First-principles data

| crystal | case | functional | remark | XPS chemical shift of Al 2p3/2 from the substrate component [eV] |
|---|---|---|---|---|
| clean α-Al2O3(0001) slab | surface Al atom (bonded to 3 O, and to Cl of the adsorbate; 0.5 Å above the adsorbate-free surface's top heavy atom) beside reacted GeCl4 (split into Cl3Ge (on Al and O) and Cl (on Al)), 0.73 nm⁻² coverage | HSE06 ΔSCF on r2SCAN+rVV10 geometries | its lab check passed, but had no case like this; other products may be lower | -0.80 |